Calculated properties

At the ωB97M-V/SMD//B3LYP-D4 level, the aqueous cleavage of the Si-O bond of SiF2-O in the ring SiF2O(SiH2O) (a cluster model of strained SiO2) by water (3 further explicit waters, in pure water, associative path) (remark: this method missed its lab check; rough, as its top isn't a saddle) shows a ΔG‡(25 °C, largest rise from reactants or any earlier minimum) of 25.7 kJ/mol and a common logarithm of the transition-state theory (TST) rate per bond per second in pure water at 25 °C of 8.3.
According to ωB97M-V/SMD//B3LYP-D4, the aqueous cleavage of the Si-Si bond of SiH(SiH3)2-SiH3 (a cluster model of silicon) by HF (3 further explicit waters, etchant at 1 mol/L, an alternative to the lowest path found, associative path) (remark: this method missed its lab check) has a ΔG‡(25 °C, largest rise from reactants or any earlier minimum) of 119.9 kJ/mol.
At the ωB97M-V/SMD//B3LYP-D4 level, the oxidative attack of H$_2$O$_2$ on the Si–Ge bond of the Si(GeH$_3$)$_2$F–GeH$_3$ cluster model of SiGe in water (3 further explicit waters, etchant at 1 mol/L, multistep oxidation) (remark: this method missed its lab check; ωB97M-V's barriers for Ge and SiGe are far above those from measured etch rates) shows a ΔG‡(25 °C, largest rise from reactants or any earlier minimum) of 89.3 kJ/mol, a lg(k/s⁻¹) per bond from Eyring theory at 25 °C and c(etchant) = 1 mol/L of -2.8 and a decimal logarithm of the second-order Eyring rate coefficient per bond in dm³ mol⁻¹ s⁻¹ at 25 °C and infinite dilution of -2.8.
According to r2SCAN-D4/SMD//B3LYP-D4, the aqueous oxidation of the Ga-Sb bond of Ga(OH)2(H2O)-SbH2 (a cluster model of GaSb) by H2O2 (3 further explicit waters, etchant at 1 mol/L, an alternative to the lowest path found, multistep oxidation) (remark: this method missed its lab check; a closed shell was kept, though an open one is lower; the metal has fewer neighbors than in many solids, so may react far more easily than its film; the metal may hold too few waters; ωB97M-V's barriers on metals are below measured ones) has a ΔG‡(25 °C, largest rise from reactants or any earlier minimum) of 50.6 kJ/mol.
At the LC-ωPBE-D3(BJ)/SMD//B3LYP-D4 level, the aqueous cleavage of the Si-N bond of SiF2-NH in the ring SiF2NH(SiH2NH)2 (a cluster model of silicon nitride) by HF2⁻ (3 further explicit waters, etchant at 1 mol/L, an alternative to the lowest path found, associative path) (remark: this method missed its lab check; ωB97M-V's Si-N barriers are far below those from measured etch rates) shows a ΔG‡(25 °C, largest rise from reactants or any earlier minimum) of 65.7 kJ/mol.
According to DLPNO-CCSD(T)/CBS//B3LYP-D4 plus ωB97M-V/SMD solvation, the aqueous cleavage of the Si-Si bond of SiH2(OH)-SiF3 (a cluster model of silicon) by water (3 further explicit waters, in pure water, an alternative to the lowest path found, associative path) (remark: this method missed its lab check; the vibrations don't confirm a saddle) has a ΔG‡(25 °C, largest rise from reactants or any earlier minimum) of 75.5 kJ/mol.
According to LC-ωPBE-D3(BJ)/SMD//B3LYP-D4, the aqueous cleavage of the Si-O bond of SiF3-OSi(OH)2F (a cluster model of SiO2) by OH⁻ (3 further explicit waters, etchant at 1 mol/L, associative path) (remark: this method missed its lab check) has a ΔG‡(25 °C, largest rise from reactants or any earlier minimum) of 65.4 kJ/mol and a lg(k/s⁻¹) per bond from Eyring theory at 25 °C and c(etchant) = 1 mol/L of 1.3.
According to ωB97M-V/C-PCM//B3LYP-D4, HF-induced Ge-H cleavage in Ge(GeH$_3$)$_2$F-H (Ge cluster model, aqueous) (3 further explicit waters, etchant at 1 mol/L, associative path) (remark: this method missed its lab check; ωB97M-V's barriers for Ge and SiGe are far above those from measured etch rates) has a ΔG‡(25 °C, largest rise from reactants or any earlier minimum) of 130.5 kJ/mol and a lg(k/s⁻¹) per bond from Eyring theory at 25 °C and c(etchant) = 1 mol/L of -10.1.